Formula & Symmetry & Functional & Remark & Result \\
\hline
anti-K2NiF4-type Ba4Bi2O & - & r2SCAN + SOC & The undoped crystal's own electrons and holes change the coefficient by 10 μV/K or more up to 10¹⁸ per cm³ at 600 K and up to 10¹⁹ at 900 K, and the second set's often at heavier doping and lower temperature too. Those values hang on the gap, and on giving electrons and holes the same relaxation time. r2SCAN usually makes a gap too narrow. HSE06 gives these bands a gap of 0.48 eV & n_i at 300 K 3.5e+15 cm^-3; n_i at 600 K 3.9e+17 cm^-3; n_i at 900 K 2.9e+18 cm^-3 \\
PbCl2-type ThS2 & - & r2SCAN + SOC & - & n_i at 900 K 2e+16 cm^-3 \\
hexagonal TiS & P-6m2 & r2SCAN + SOC & The undoped crystal's own electrons and holes change the coefficient by 10 μV/K or more up to 10²⁰ per cm³ at 300 K, up to 10²¹ at 600 K and up to 10²¹ at 900 K, and the second set's often at heavier doping and lower temperature too. Those values hang on the overlap, and on giving electrons and holes the same relaxation time. r2SCAN can close a real gap. HSE06 gives these bands no gap & n_i at 300 K 4.2e+20 cm^-3; n_i at 600 K 5.2e+20 cm^-3; n_i at 900 K 7e+20 cm^-3 \\
monoclinic OsSi2 & C2/m & r2SCAN + SOC & The undoped crystal's own electrons and holes change the coefficient by 10 μV/K or more up to 10²⁰ per cm³ at 300 K, up to 10²⁰ at 600 K and up to 10²¹ at 900 K, and the second set's often at heavier doping and lower temperature too. Those values hang on the overlap, and on giving electrons and holes the same relaxation time. HSE06 gives these bands a gap of 0.24 eV & n_i at 300 K 1.8e+20 cm^-3; n_i at 600 K 2.5e+20 cm^-3; n_i at 900 K 3.4e+20 cm^-3 \\
Ta3S5 & P1 & r2SCAN + SOC & The undoped crystal's own electrons and holes change the coefficient by 10 μV/K or more up to 10²⁰ per cm³ at 300 K, up to 10²⁰ at 600 K and up to 10²⁰ at 900 K, and the second set's often at heavier doping and lower temperature too. Those values hang on the overlap, and on giving electrons and holes the same relaxation time. r2SCAN can close a real gap. HSE06 gives these bands no gap & n_i at 300 K 4.7e+19 cm^-3; n_i at 600 K 1.1e+20 cm^-3; n_i at 900 K 2.2e+20 cm^-3 \\
TaTc & Pm-3m & HSE06 + SOC & - & n_i at 300 K 3.1e+21 cm^-3; n_i at 600 K 3.1e+21 cm^-3; n_i at 900 K 3.1e+21 cm^-3 \\
monoclinic Ag2HgSnTeSe3 & Cm & HSE06 + SOC & - & n_i at 300 K 1.5e+16 cm^-3; n_i at 600 K 5.9e+17 cm^-3; n_i at 900 K 3e+18 cm^-3 \\
trigonal Ge2As2Se5 & P-3m1 & r2SCAN + SOC & The undoped crystal's own electrons and holes change the coefficient by 10 μV/K or more up to 10¹⁹ per cm³ at 600 K and up to 10¹⁹ at 900 K, and the second set's often at heavier doping and lower temperature too. Those values hang on the gap, and on giving electrons and holes the same relaxation time. r2SCAN usually makes a gap too narrow. HSE06 gives these bands a gap of 0.70 eV & n_i at 300 K 1.4e+15 cm^-3; n_i at 600 K 8.4e+17 cm^-3; n_i at 900 K 9.2e+18 cm^-3 \\
orthorhombic CaSn2Se3 & Immm & HSE06 + SOC & - & n_i at 600 K 1.9e+16 cm^-3; n_i at 900 K 4.5e+17 cm^-3 \\
monoclinic RbAuBr3 & C2/m & r2SCAN + SOC & The undoped crystal's own electrons and holes change the coefficient by 10 μV/K or more up to 10¹⁹ per cm³ at 600 K and up to 10²⁰ at 900 K, and the second set's often at heavier doping and lower temperature too. Those values, of which some even have their sign reversed, hang on the gap, and on giving electrons and holes the same relaxation time. r2SCAN usually makes a gap too narrow. HSE06 gives these bands a gap of 0.76 eV & n_i at 300 K 1e+16 cm^-3; n_i at 600 K 1.4e+18 cm^-3; n_i at 900 K 9.7e+18 cm^-3 \\
rhombohedral Cd4TeSe3 & R3m & HSE06 + SOC & - & n_i at 600 K 2.1e+16 cm^-3; n_i at 900 K 3e+17 cm^-3 \\
trigonal HfCu2P2 & P-3m1 & r2SCAN + SOC & The undoped crystal's own electrons and holes change the coefficient by 10 μV/K or more up to 10²¹ per cm³ at 300 K, up to 10²¹ at 600 K and up to 10²¹ at 900 K, and the second set's often at heavier doping and lower temperature too. Those values, of which some even have their sign reversed, hang on the overlap, and on giving electrons and holes the same relaxation time. r2SCAN can close a real gap & n_i at 300 K 6.2e+20 cm^-3; n_i at 600 K 6.5e+20 cm^-3; n_i at 900 K 7.1e+20 cm^-3 \\
orthorhombic Cu2ZnSiS4 & Pmn21 & r2SCAN + SOC & - & n_i at 900 K 1e+15 cm^-3 \\
CdGa2SnAs4 & I-42m & r2SCAN + SOC & The undoped crystal's own electrons and holes change the coefficient by 10 μV/K or more up to 10¹⁹ per cm³ at 600 K and up to 10¹⁹ at 900 K, and the second set's often at heavier doping and lower temperature too. Those values, of which some even have their sign reversed, hang on the gap, and on giving electrons and holes the same relaxation time. r2SCAN usually makes a gap too narrow. HSE06 gives these bands a gap of 0.57 eV & n_i at 300 K 1.6e+16 cm^-3; n_i at 600 K 4.2e+17 cm^-3; n_i at 900 K 1.8e+18 cm^-3 \\
tetragonal Cd2OSe & I-42d & HSE06 + SOC & - & n_i at 600 K 1.1e+16 cm^-3; n_i at 900 K 3.1e+17 cm^-3 \\
hexagonal HgS & P63/m & HSE06 + SOC & - & n_i at 600 K 1.8e+16 cm^-3; n_i at 900 K 3.1e+17 cm^-3 \\
DyPdSb & P63mc & HSE06 hybrid DFT & - & n_i at 300 K 8e+19 cm^-3; n_i at 600 K 1e+20 cm^-3; n_i at 900 K 1.4e+20 cm^-3 \\
bismuthinite (Bi2S3) & Pnma & r2SCAN + SOC & The undoped crystal's own electrons and holes change the coefficient by 10 μV/K or more up to 10¹⁸ per cm³ at 900 K, and the second set's often at heavier doping and lower temperature too. Those values hang on the gap, and on giving electrons and holes the same relaxation time. r2SCAN usually makes a gap too narrow. HSE06 gives these bands a gap of 1.46 eV & n_i at 600 K 2.5e+15 cm^-3; n_i at 900 K 2e+17 cm^-3 \\
monoclinic Ag2TeS3 & Cc & r2SCAN + SOC & - & n_i at 900 K 3.2e+16 cm^-3 \\
monoclinic Ge2TeS2 & Cc & HSE06 + SOC & - & n_i at 900 K 2.7e+15 cm^-3 \\
monoclinic InGa2As3 & Cc & r2SCAN + SOC & The undoped crystal's own electrons and holes change the coefficient by 10 μV/K or more up to 10¹⁸ per cm³ at 900 K, and the second set's often at heavier doping and lower temperature too. Those values hang on the gap, and on giving electrons and holes the same relaxation time. r2SCAN usually makes a gap too narrow. HSE06 gives these bands a gap of 0.91 eV & n_i at 300 K 2.8e+13 cm^-3; n_i at 600 K 2.2e+16 cm^-3; n_i at 900 K 2.9e+17 cm^-3 \\
orthorhombic black P & - & r2SCAN + SOC & The undoped crystal's own electrons and holes change the coefficient by 10 μV/K or more up to 10¹⁹ per cm³ at 300 K, up to 10¹⁹ at 600 K and up to 10²⁰ at 900 K, and the second set's often at heavier doping and lower temperature too. Those values, of which some even have their sign reversed, hang on the gap, and on giving electrons and holes the same relaxation time. r2SCAN can close a real gap. HSE06 gives these bands a gap of 0.41 eV & n_i at 300 K 1.8e+18 cm^-3; n_i at 600 K 7.9e+18 cm^-3; n_i at 900 K 2.1e+19 cm^-3 \\
tetragonal Ag6TaVS8 & P-4m2 & r2SCAN + SOC & The undoped crystal's own electrons and holes change the coefficient by 10 μV/K or more up to 10¹⁸ per cm³ at 900 K, and the second set's often at heavier doping and lower temperature too. Those values hang on the gap, and on giving electrons and holes the same relaxation time. r2SCAN usually makes a gap too narrow. HSE06 gives these bands a gap of 1.84 eV & n_i at 600 K 3.4e+16 cm^-3; n_i at 900 K 1.5e+18 cm^-3 \\
triclinic NaP15 & P-1 & r2SCAN + SOC & - & n_i at 900 K 3.3e+16 cm^-3 \\